Simulation summary

Q: What does r2SCAN+D3(BJ)-ATM give for monoclinic Bi2IrO6 in Pc?
A: The density of states within about 0.4 eV of the Fermi level is 0.491 states/eV per atom.

Task: estimate the DFT (LDA) result for a rhodium dopant on a silicon site (next to 6 Co and 3 Ti) in trigonal CoTiSi in P31m (on 1 of 9 sublattice sites).
Answer: density of states within about 0.4 eV of the Fermi level 0.772 states/eV per atom

Q: What does DFT-r2SCAN give for a neutral palladium-site vacancy (site 2 of 3) in tetragonal Sn3InPd4Ba2 in P-4m2 (calculated in a cell of 30 atoms)?
A: The density of states within about 0.4 eV of the Fermi level is 0.572 states/eV per atom.

Task: estimate the DFT-r2SCAN result for an yttrium dopant on a tantalum site (site 2 of 2) in monoclinic TaSe3 in P21/m (on 1 of 8 sublattice sites).
Answer: density of states within about 0.4 eV of the Fermi level 0.155 states/eV per atom

Q: What does DFT-r2SCAN give for a manganese dopant on a lead site in trigonal Pb2Ti6O in P-3m1 (on 1 of 6 sublattice sites)?
A: The density of states within about 0.4 eV of the Fermi level is 0.872 states/eV per atom, the spin polarisation near the Fermi level is 5.08 %, the net spin moment of the cell is 2.399 μB and the largest spin moment on one atom is 3.838 μB.

Task: estimate the DFT-r2SCAN result for a neutral indium-site vacancy in rhombohedral InPd5 in R32 (calculated in a cell of 24 atoms).
Answer: density of states within about 0.4 eV of the Fermi level 1.308 states/eV per atom

Q: What does DFT-PBEsol give for an arsenic dopant on a bismuth site in tetragonal BiY2O2 in I4/mmm (on 1 of 5 sublattice sites)?
A: The density of states within about 0.4 eV of the Fermi level is 0.143 states/eV per atom.

Task: estimate the DFT (LDA) result for a nickel dopant on a zinc site in tetragonal AlZn2Te4 in P-42m (on 1 of 8 sublattice sites).
Answer: density of states within about 0.4 eV of the Fermi level 0.506 states/eV per atom

Task: estimate the DFT-PBEsol result for tetragonal Rh4FeHfMg2 in P4/mmm.
Answer: density of states within about 0.4 eV of the Fermi level 0.368 states/eV per atom, spin polarisation near the Fermi level -5.76 % and largest spin moment on one atom 3.154 μB

Q: What does DFT-PBEsol give for Sn substituting for V in MgCo2V2O8 in C2/m (1 in 4)?
A: The density of states within about 0.4 eV of the Fermi level is 0.482 states/eV per atom, the spin polarisation near the Fermi level is -67.55 %, the net spin moment of the cell is 12.96 μB and the largest spin moment on one atom is 2.598 μB.

Task: estimate the DFT-PBEsol result for orthorhombic Al3Pt2Ir in Fmmm.
Answer: density of states within about 0.4 eV of the Fermi level 0.225 states/eV per atom

Q: What does DFT-PBEsol give for a neutral copper-site vacancy in tetragonal CuSr2Ba2 in P4/mmm (calculated in a cell of 30 atoms)?
A: The density of states within about 0.4 eV of the Fermi level is 1.191 states/eV per atom.

Q: What does DFT-HSE06 give for monoclinic Ga6PSb5 in Pm?
A: The density of states within about 0.4 eV of the Fermi level is 0.015 states/eV per atom.

Q: What does DFT-HSE06 give for a phosphorus dopant on a nitrogen site in hexagonal Mo2CrCN2 in P-6m2 (on 1 of 8 sublattice sites)?
A: The density of states within about 0.4 eV of the Fermi level is 0.189 states/eV per atom, the spin polarisation near the Fermi level is 3.23 %, the net spin moment of the cell is 8.41 μB and the largest spin moment on one atom is 2.558 μB.

Q: What does DFT-r2SCAN give for a calcium dopant on a strontium site in orthorhombic AgAuSr in Pnma (on 1 of 8 sublattice sites)?
A: The density of states within about 0.4 eV of the Fermi level is 0.324 states/eV per atom.

Q: What does r2SCAN+SOC give for hexagonal GaV4MgC2 in P-6m2?
A: The density of states within about 0.4 eV of the Fermi level is 0.597 states/eV per atom.

Task: estimate the DFT-PBEsol result for a zinc dopant on a platinum site in monoclinic Pt4W in C2/m (on 1 of 24 sublattice sites).
Answer: density of states within about 0.4 eV of the Fermi level 0.704 states/eV per atom

Q: What does DFT-HSE06 give for WP2 in C2/m?
A: The density of states within about 0.4 eV of the Fermi level is 0.203 states/eV per atom.

Task: estimate the DFT-HSE06 result for a chlorine dopant on a selenium site (next to 3 Cu and 1 Si) in orthorhombic Cu2SiSe3 in Imm2 (on 1 of 15 sublattice sites).
Answer: density of states within about 0.4 eV of the Fermi level 0.086 states/eV per atom

Task: estimate the DFT-r2SCAN result for monoclinic La4GePTe2 in P2/m.
Answer: density of states within about 0.4 eV of the Fermi level 0.324 states/eV per atom

Task: estimate the r2SCAN+SOC result for tetragonal VNbGe2Sb2 in P4mm.
Answer: density of states within about 0.4 eV of the Fermi level 0.279 states/eV per atom

Task: estimate the rVV10 result for a bismuth dopant on a tellurium site in trigonal PtHfSe2Te2 in P-3m1 (on 1 of 8 sublattice sites).
Answer: density of states within about 0.4 eV of the Fermi level 0.283 states/eV per atom

Q: What does DFT-r2SCAN give for neutral antisite indium on the magnesium sublattice in tetragonal InRh2Mg in P4/mmm (calculated in a cell of 32 atoms)?
A: The density of states within about 0.4 eV of the Fermi level is 0.303 states/eV per atom.

Q: What does r2SCAN+D3(BJ)+SOC give for an antimony dopant on a germanium site in hexagonal IrTiGe in P-6m2 (on 1 of 12 sublattice sites)?
A: The density of states within about 0.4 eV of the Fermi level is 0.591 states/eV per atom.